crystal & case & theory & effective mass of electrons [m_e] \\
\hline
ordered Sn$_{0.75}$Ge$_{0.25}$S$_2$ & isolated sheet & GGA-PBEsol & 0.38 \\